Computed values

## ordered AlSe0.5S0.5 (P-6m2)
PET-MAD-S 1.6+D3(BJ) (machine-learned potential) results
G_Hill: 19.10 GPa
Young's modulus (Voigt–Reuss–Hill average): 48.11 GPa
C11: 110.8 GPa
C12: 32.48 GPa
C13: 10.07 GPa
C33: 32.74 GPa

## 1T-tin(IV) selenide, (0001) biaxial strain, ε = -1.5%
PBE+D3(BJ) results
strain energy: 4.233 meV per atom
average in-plane normal stress (+ tensile, − compressive): -1.805 GPa

## ordered GaAs0.8Sb0.2 (Imm2), (010) biaxial strain, ε = +1.5%
CHGNet 0.3.0 (machine-learned potential) results
volume: 25.2 Å³/atom

## Al3PAsSb (Cm), in the unit cell of Ga3PAsSb
GGA-PBE results
computed lowest direct band-gap energy E_dir: 0.858 eV